Computed values

DFT-r2SCAN predicts that a LiHf₄Zn₂Al₁₇(001) slab in Cmmm, orthorhombic (slab: large) has a H adsorption energy (r2SCAN) of -0.25 eV, a N adsorption energy (r2SCAN) of -1.48 eV and a r2SCAN adsorption energy of H relative to that of N of 1.24 eV.
DFT-r2SCAN predicts that HfNb₃In₁₀ in Amm2, orthorhombic (slab: large) (remark: −1.11 eV on another face) has a H adsorption energy (r2SCAN) of -0.46 eV.
DFT-r2SCAN gives Ta₃Au in R3̄m, rhombohedral a H adsorption energy (r2SCAN) of -1.11 eV.
DFT-r2SCAN gives a PdAsS(100) slab in P2₁3, cubic a H adsorption energy (r2SCAN) of 0.03 eV, a r²SCAN adsorption energy of CO of -0.34 eV and an atomic hydrogen adsorption energy minus CO adsorption energy from the r²SCAN meta-GGA of 0.37 eV.
DFT-r2SCAN gives a Fe₃B₄(010) slab in Immm, orthorhombic (slab: large) a H adsorption energy (r2SCAN) of -0.01 eV.
DFT-r2SCAN predicts that a Zr₅CuCd₄(001) slab in P4/n, tetragonal (slab: large) has a H adsorption energy (r2SCAN) of -0.28 eV, a r²SCAN adsorption energy of OH of -0.39 eV and an atomic hydrogen adsorption energy minus OH adsorption energy from the r²SCAN meta-GGA of 0.11 eV.
DFT-r2SCAN gives a NiAs-type cobalt monoantimonide(101̄0) slab (slab: large) a H adsorption energy (r2SCAN) of -0.61 eV, a S adsorption energy (r2SCAN) of -1.18 eV and a r2SCAN adsorption energy of H relative to that of S of 0.57 eV.
DFT-r2SCAN gives a Fe₇GaAl₄(101̄4) slab in P3̄m1, trigonal a H adsorption energy (r2SCAN) of -0.42 eV, a N adsorption energy (r2SCAN) of -0.92 eV and a r2SCAN adsorption energy of H relative to that of N of 0.51 eV.